compound; case; method; remark; shortest bond length W-W [Å]; longest bond length W-W [Å]; bond length W-N (to the adsorbate) [Å]
pristine tungsten (110) substrate; "surface W atom (bonded to 10 W, and to N of the adsorbate; level with the adsorbate-free surface's top heavy atom) beside the adsorbed product of the step aniline → NHPh* + H* (aniline dissociates at a bond to H), 0.88 nm⁻² coverage"; r²SCAN+rVV10; the product may have lower forms; 2.71; 3.31; 2.11